Q: What does r2SCAN+rVV10 shifted to the HSE06 gap give for Bi4SiTe7 (space group #164)?
A: The theoretical energy difference ΔE (absorption onset minus band gap) is 0.11 eV, the direct absorption edge (α = 10 μm⁻¹) is 1.20 eV, the 589 nm absorption coefficient due to k-conserving transitions is 97 per μm and the ideal PCE at 0.5 μm absorber thickness (direct transitions only) is 27.5 %.

Q: What does r²SCAN give for LuRe2 (space group P63/mmc)?
A: The G is 71.7 GPa, the E-modulus is 195 GPa, the negative ratio of transverse to axial strain is 0.36, the theoretical density is 16.9 g/cm^3, the modulus of hydrostatic compression is 228 GPa and the elastic anisotropy (universal index) is 0.25.

Q: What does r²SCAN give for Nb3Fe8Pt (space group P3m1)?
A: The incompressibility is 169 GPa.

Task: estimate the r²SCAN result for ordered Hf0.5Zr0.5Zn3 (space group #187).
Answer: principal EFG component V_zz at the Hf site 10.5 ×10²¹ V/m², η_Q(Hf) 0.00, absolute value of eQV_zz/h at the hafnium nucleus 856 MHz, highest Hf NQR frequency 183 MHz, principal EFG component V_zz at the Zr site 4.87 ×10²¹ V/m² and η_Q(Zr) 0.00

Q: What does r²SCAN give for Ca5P4 (space group #64)?
A: The average electron effective mass is 0.97 m_0.

Task: estimate the r²SCAN result for Zr3Cu2Al (space group P4/mmm).
Answer: mean net atomic charge of Zr from Bader analysis 1.08 e, mean net atomic charge of Cu from Bader analysis -1.18 e and mean net atomic charge of Al from Bader analysis -0.89 e

Q: What does r2SCAN+rVV10 give for C7H8N2O4 (space group #2)?
A: The stiffness matrix element C45 is 3.4 GPa, the stiffness matrix element C46 is -2.3 GPa and the stiffness matrix element C56 is -1.5 GPa.

Task: estimate the r2SCAN+rVV10 shifted to the HSE06 gap result for C4H12O3Si (space group #14).
Answer: direct absorption edge (α = 1 μm⁻¹) 7.05 eV, theoretical energy difference ΔE (absorption onset minus band gap) 0.39 eV, direct absorption edge (α = 10 μm⁻¹) 7.89 eV, 589 nm absorption coefficient due to k-conserving transitions 0.00 per μm and ideal PCE at 0.5 μm absorber thickness (direct transitions only) 0.0 %